| Compound | System | Theory | Remark | Result |
|---|---|---|---|---|
| amorphous InGaZnO4 (cooled at 270 K/ps) | O atom (bonded to 1 In and 2 Ga; 2.66 Å from the defect) at interstitial H (charge -1; as H on metal; nearest metals Zn at 1.6 Å, Zn at 2.0 Å, In at 2.7 Å, Ga at 2.8 Å and Zn at 3.1 Å) | HSE06 on r²SCAN geometries | such values missed their lab check; a learned potential made the glass; usually not the lowest form at this charge; includes a lasting rearrangement of the glass | ¹⁷O quadrupole coupling constant (C_Q) 5.78 MHz |
| amorphous In-Ga-Zn-O (In:Ga:Zn = 10:1:1) | O atom (bonded to 3 In at 2.10 to 2.15 Å) (the lower in coupling of 2 such), pristine structure from quench run 2 | LAK on r²SCAN geometries | such values missed their lab check; a learned potential made the glass | ¹⁷O quadrupole coupling constant (C_Q) 1.94 MHz |
| amorphous In-Ga-Zn-O (In:Ga:Zn = 2:1:1) | O atom (bonded to 1 In and 2 Ga at 1.83 to 2.07 Å), pristine structure from quench run 6 | r²SCAN with semicore states | such values missed their lab check; a learned potential made the glass | ¹⁷O quadrupole coupling constant (C_Q) 5.24 MHz |
| amorphous In-Ga-Zn-O (In:Ga:Zn = 2:1:3) | O atom (bonded to 1 In, 2 Ga and 1 Zn at 1.83 to 2.30 Å), pristine structure from quench run 1 | r²SCAN with semicore states | such values missed their lab check; a learned potential made the glass | ¹⁷O quadrupole coupling constant (C_Q) 3.57 MHz |
| non-crystalline In-Ga oxide of metal composition In:Ga = 3:1 | O atom (bonded to 4 In; 3.98 Å from the defect) at an O vacancy (charge +2; the missing O was bonded to 3 In; nearest metals In at 2.3 Å, In at 2.4 Å, In at 2.5 Å, In at 2.8 Å and Ga at 3.7 Å) | HSE06 on r²SCAN geometries | such values missed their lab check; a learned potential made the glass | ¹⁷O quadrupole coupling constant (C_Q) 3.19 MHz |
| non-crystalline Ga-Zn oxide of metal composition Ga:Zn = 1:1 | O atom (bonded to 3 Ga; 2.78 Å from the defect) at interstitial H (charge -1; as a hydroxyl; nearest metals Ga at 2.5 Å, Ga at 2.5 Å, Zn at 2.5 Å, Zn at 2.6 Å and Zn at 2.8 Å) | HSE06 on r²SCAN geometries | such values missed their lab check; a learned potential made the glass; metals trap two of the electrons, and in HSE06 such forms are almost never as stable as charge +1 | ¹⁷O quadrupole coupling constant (C_Q) 5.64 MHz |
| amorphous In-Ga-Zn-O (In:Ga:Zn = 1:2:1) | O atom (bonded to 1 In, 1 Ga and 1 Zn at 1.87 to 2.20 Å), pristine structure from quench run 1 | HSE06 on r²SCAN geometries | such values missed their lab check; a learned potential made the glass | ¹⁷O quadrupole coupling constant (C_Q) 4.74 MHz |
| amorphous In-Ga-Zn-O (In:Ga:Zn = 2:2:1) | O atom (bonded to 2 In and 1 Zn; 3.55 Å from the defect) at interstitial H (charge +1; as a hydroxyl; nearest metals Zn at 2.5 Å, Zn at 2.6 Å, Ga at 2.7 Å, In at 2.7 Å and In at 2.9 Å) | LAK on r²SCAN geometries | such values missed their lab check; a learned potential made the glass | ¹⁷O quadrupole coupling constant (C_Q) 4.51 MHz |
| non-crystalline In-Ga oxide of metal composition In:Ga = 1:5 | O atom (bonded to 2 In and 1 Ga at 1.79 to 2.13 Å), pristine structure from quench run 2 | HSE06 on r²SCAN geometries | such values missed their lab check; a learned potential made the glass | ¹⁷O quadrupole coupling constant (C_Q) 5.13 MHz |
| amorphous In-Ga-Zn-O (In:Ga:Zn = 5:1:3) | O atom (bonded to 1 In, 1 Ga and 2 Zn; 3.57 Å from the defect) at an O vacancy (charge 0; the missing O was bonded to 2 In and 2 Zn; nearest metals In at 1.4 Å, Zn at 1.8 Å, Zn at 2.6 Å, In at 2.6 Å and Zn at 3.1 Å) | LAK on r²SCAN geometries | such values missed their lab check; a learned potential made the glass; the sign means little, as η is near 1 | ¹⁷O quadrupole coupling constant (C_Q) -1.22 MHz |
| amorphous In-Ga-Zn-O (In:Ga:Zn = 2:1:2) | O atom (bonded to 1 In, 1 Ga and 1 Zn; to 1 In, 1 Ga and 2 Zn without the defect; 3.17 Å from the defect) at an O vacancy holding one H (charge +1; as H on metal; the missing O was bonded to 3 In and 1 Zn; nearest metals Zn at 1.8 Å, In at 2.2 Å, In at 2.4 Å, In at 2.6 Å and In at 3.2 Å) | r²SCAN | such values missed their lab check; a learned potential made the glass | ¹⁷O quadrupole coupling constant (C_Q) -3.69 MHz; quadrupole asymmetry parameter η 0.64 |
| non-crystalline In-Zn oxide of metal composition In:Zn = 1:1 | O atom (bonded to 2 In and 1 Zn; 3.21 Å from the defect) at an O vacancy (charge 0; the missing O was bonded to 1 In and 3 Zn; nearest metals Zn at 1.4 Å, Zn at 1.8 Å, Zn at 1.9 Å, In at 2.3 Å and Zn at 3.0 Å) | LAK on r²SCAN geometries | such values missed their lab check; a learned potential made the glass | ¹⁷O quadrupole coupling constant (C_Q) 4.40 MHz |
| amorphous In-Ga-Zn-O (In:Ga:Zn = 1:1:2) | O atom (bonded to 1 In, 1 Ga and 2 Zn at 1.86 to 2.24 Å), pristine structure from quench run 6 | LAK on r²SCAN geometries | such values missed their lab check; a learned potential made the glass; the sign means little, as η is near 1 | ¹⁷O quadrupole coupling constant (C_Q) -2.24 MHz |
| amorphous In-Ga-Zn-O (In:Ga:Zn = 1:4:1) | O atom (bonded to 1 In, 1 Ga and 1 Zn; 2.94 Å from the defect) at an O vacancy holding one H (charge +1; as H on metal; the missing O was bonded to 1 In and 2 Ga; nearest metals Zn at 2.0 Å, In at 2.3 Å, Ga at 2.7 Å, Ga at 3.1 Å and Ga at 3.4 Å) | LAK on r²SCAN geometries | such values missed their lab check; a learned potential made the glass; includes a lasting rearrangement of the glass | ¹⁷O quadrupole coupling constant (C_Q) 4.99 MHz |
| amorphous In-Ga-Zn-O (In:Ga:Zn = 4:2:3) | O atom (bonded to 2 In and 1 Ga at 1.81 to 2.24 Å), pristine structure from quench run 4 | r²SCAN with semicore states | such values missed their lab check; a learned potential made the glass | ¹⁷O quadrupole coupling constant (C_Q) 4.60 MHz |
| amorphous In-Ga-Zn-O (In:Ga:Zn = 1:1:4) | O atom (bonded to 1 In and 3 Zn; 3.27 Å from the defect) at an O vacancy (charge 0; the missing O was bonded to 4 Zn; nearest metals Zn at 1.5 Å, Zn at 1.8 Å, Zn at 1.9 Å, Zn at 3.2 Å and Zn at 3.3 Å) | LAK on r²SCAN geometries | such values missed their lab check; a learned potential made the glass | ¹⁷O quadrupole coupling constant (C_Q) -1.73 MHz |